Simulation summary

MgTa₂O₆ (magnesium tantalate) (space group Amm2, #38)
functional: DFT-r2SCAN
remark: doubtful
me*: 1.55 m_e

Sn2H, sheet, with Cl for the outermost H
functional: r2SCAN+rVV10
conduction band minimum below the vacuum level: 6.42 eV